First-principles data

With TASK, we obtain for V_O near the a-Al2O3/a-InGaZn4O7 interface (at a depth of 1.9 Å in amorphous Al2O3 from interface 1, 4-fold coordinated by Al) (remark: one site in one model; one charge is only metastable; not converged with the cell's size; a lower structure may be missing; the same calculation in HSE06 missed its lab check) a transition level above valence band of amorphous InGaZn4O7 (+2/0) of 3.38 eV. With TASK, we obtain for a Zn vacancy with added H near the interface of amorphous HfO2 on amorphous InGaZn4O7 (in the amorphous InGaZn4O7, 2.2 Å away from interface 1) (remark: one site in one model; a metastable level in HSE06; the glass itself may hold the carrier; the passivant doesn't stay bonded at the defect; the defect moves or rebonds away from this site; includes a wider rearrangement of the stack; the same calculation in HSE06 missed its lab check) a transition level above valence band of amorphous InGaZn4O7 (+2/+1) of 0.42 eV.